First-principles data

surface-fluorinated monoclinic HfO2(-111) (F coverage: 18.3 atoms/nm²), reaction Hf* + 4 F* + 4 Hhfac(g) → Hf vacancy + Hf(hfac)4(g) + 4 HF(g) at a top Hf atom (originally bonded to 6 F; already out on the surface, 6.3 Å from its lattice site), after surface restructuring, in a cell of 1.31 nm² / r2SCAN+rVV10 (remark: this method missed its lab check on which materials etch; the surface has many rebuilt forms, and lower ones may exist; the surface is metastable, as it has a lower form) / overall reaction energy per removed atom: 1.87 eV
bulk MgF2 (P42/mnm), etch reaction MgF2(s) + 2 NMe3(g) → MgF2(NMe3)2(g) / r2SCAN+rVV10 / overall reaction energy per removed atom: 1.80 eV
ScF3(s) (Pm-3m), etch reaction ScF3(s) + 2 CH3CN(g) → ScF3(CH3CN)2(g) / ωB97M-V//r2SCAN+rVV10 (remark: only r2SCAN+rVV10 has a lab check's verdict) / overall reaction energy per removed atom: 1.86 eV
ZnF2(s) (P42/mnm), etch reaction ZnF2(s) + 2 PMe3(g) → ZnF2(PMe3)2(g) / HSE06-D3(BJ)//r2SCAN+rVV10 (remark: only r2SCAN+rVV10 has a lab check's verdict) / overall reaction energy per removed atom: 0.62 eV
LaF3(s) (P-3c1), etch reaction LaF3(s) + 3 NH3(g) → La(NH2)3(g) + 3 HF(g) / ωB97M-V//r2SCAN+rVV10 (remark: only r2SCAN+rVV10 has a lab check's verdict) / overall reaction energy per removed atom: 9.39 eV
fivefold-coordinated site on GaF3(01-12), reaction Ga* + 3 F* + Htfac(g) → Ga vacancy + GaF2(tfac)(g) + HF(g) (tfac = trifluoroacetylacetonate) at a top Ga atom (originally bonded to 5 F), cell area 2.01 nm² / RPBE//r2SCAN+rVV10 (remark: r2SCAN+rVV10 missed its lab check on which materials etch) / overall reaction energy per removed atom: 1.71 eV
α-AlF3(01-12) at its sixfold site, reaction Al* + 3 F* + NH3(g) → Al vacancy + AlF3(NH3)(g) at a top Al atom (originally bonded to 6 F), 1.92 nm² cell / rev-vdW-DF2//r2SCAN+rVV10 (remark: not checked against measurements) / overall reaction energy per removed atom: 3.11 eV
fluorinated rutile SnO2(110), with 9.3 F per nm², reaction Sn* + 4 F* + TMEDA(g) → Sn vacancy + SnF4(TMEDA)(g) (TMEDA = tetramethylethylenediamine) at a top Sn atom (originally bonded to 5 O and 1 F), 1.29 nm² cell / RPBE//r2SCAN+rVV10 (remark: not checked against measurements; sensitive to the slab's thickness) / overall reaction energy per removed atom: 1.22 eV
fluorinated β-Ga2O3 (010) surface with an F coverage of 11.6 nm⁻², reaction Ga* + 3 F* + 3 Hdmae(g) → Ga vacancy + Ga(dmae)3(g) + 3 HF(g) (dmae = 2-dimethylaminoethoxide) at a top Ga atom (originally bonded to 3 F and 2 O), cell area 1.37 nm² / ωB97M-V//r2SCAN+rVV10 (remark: r2SCAN+rVV10 missed its lab check on which materials etch; the surface is metastable, as it has a lower form) / overall reaction energy per removed atom: 4.09 eV
(0001) surface of fluorinated α-Al2O3, 15.3 F atoms/nm², reaction Al* + 3 F* + 2 CH3COOH(g) → Al vacancy + AlF(CH3COO)2(g) + 2 HF(g) at a top Al atom (originally bonded to 3 O and 3 F), cell area 1.37 nm² / rev-vdW-DF2//r2SCAN+rVV10 (remark: r2SCAN+rVV10 missed its lab check on which materials etch) / overall reaction energy per removed atom: 3.71 eV
LaCl3(10-10), reaction La* + 3 Cl* + 3 Htfac(g) → La vacancy + La(tfac)3(g) + 3 HCl(g) (tfac = trifluoroacetylacetonate) at a top La atom (originally bonded to 8 Cl), 1.96 nm² cell / ωB97M-V//r2SCAN+rVV10 (remark: r2SCAN+rVV10 missed its lab check on which materials etch) / overall reaction energy per removed atom: 4.07 eV
bulk Y2O3 (Ia-3), etch reaction 1/2 Y2O3(s) + 3 HCl(g) + 2 pyridine(g) → YCl3(py)2(g) + 1.5 H2O(g) (py = pyridine) / HSE06-D3(BJ)//r2SCAN+rVV10 (remark: only r2SCAN+rVV10 has a lab check's verdict) / overall reaction energy per removed atom: -1.63 eV